DFT results

ωB97M-V//PBE0-D3(BJ) run on gas-phase reaction Si(OiPr)4 + NH3 → Si(NH2)(OiPr)3 + iPrOH (remark: not checked against measurements) finished: reaction enthalpy at 298 K = 55.8 kJ/mol, Gibbs energy of reaction at 298 K and 1 bar = 40 kJ/mol, Gibbs energy of reaction at 500 K and 1 bar = 27 kJ/mol, Gibbs energy of reaction at 700 K and 1 bar = 13 kJ/mol
LAK on r2SCAN geometries run on amorphous InGaZnO4 (a-InGaZnO4), In atom (bonded to 5 O; 2.72 Å from the defect) at interstitial H (charge -1; as H on metal; nearest metals In at 2.1 Å, In at 2.1 Å, Zn at 2.7 Å, Ga at 2.7 Å and In at 2.7 Å) (remark: such values missed their lab check, which had only other elements; a learned potential made the glass; usually not the lowest form at this charge) finished: quadrupole coupling C_Q of ¹¹⁵In = 150 MHz
rev-vdW-DF2 run on adsorbed CH3C(O)NC on Rh(111) finished: shortest bond from adsorbate C to surface Rh = 2.01 Å, shortest bond from adsorbate O to surface Rh = 2.07 Å, longest C-N bond length within the adsorbate = 1.34 Å, C-C bond length within the adsorbate = 1.50 Å, longest C-H bond length within the adsorbate = 1.10 Å, C-O bond length within the adsorbate = 1.28 Å
DFT (PBEsol) run on (10-15) twin in WC-type MoP (remark: not checked against measurements; a lower structure may exist) finished: grain boundary energy = 1.706 J/m²
RPBE run on (30-31)[1-210] symmetric tilt grain boundary in AlB2-type TiB2 (remark: not checked against measurements) finished: grain boundary energy = 2.687 J/m²
r2SCAN+rVV10 run on antiparallel bilayer of SnSe2 on ZrSe2 with its upper layer shifted 5/6 of the cell's long diagonal from AbC CbA stacking, sites lettered from the bottom, anions in capitals, strained to a common lattice, AbC AcB is at 1/3 (remark: not checked against measurements) finished: energy relative to AbC AcB stacking = 51.75 meV per unit cell, interlayer spacing between the facing atomic planes = 3.497 Å, electrostatic potential step (vacuum above minus below) = 46.0 mV
transition-state theory on rev-vdW-DF2//r2SCAN+rVV10 run on amorphous Si3N4 with 4.3 F and 4.3 NH per nm², reaction Hf(NMe2)4 → Hf(NMe2)3* + NMe2* (opening one of the surface's Si-N bonds; Hf(NMe2)4 = tetrakis(dimethylamido)hafnium), 1.16 nm² cell, gas at 10 Pa (remark: this method missed its lab check on sticking probabilities; crowded by its periodic images; its edge-sharing tetrahedra may be unusually reactive; one patch of a glass that a learned potential made; the saddle may be that of another motion; the slab has a lower form) finished: log10 of the rate constant of the reaction from the adsorbed state in s⁻¹ (250 °C) = 9.0
r2SCAN with semicore states run on amorphous In-Ga-Zn oxide (In:Ga:Zn = 2:1:1), Zn atom (bonded to 4 O at 1.92 to 2.10 Å), defect-free, quenched sample 1 (remark: such values missed their lab check; a learned potential made the glass) finished: quadrupole coupling C_Q of ⁶⁷Zn = -24.0 MHz